Calculated properties

Compound  Space group  Theory  Plasma frequency [eV]  Rms Fermi velocity [×10⁵ m/s]  Resistivity times mean free path [×10⁻¹⁶ Ω m²]
cubic MgPdCu4 intermetallic  F-43m  r2SCAN  6.31  7.75  9.99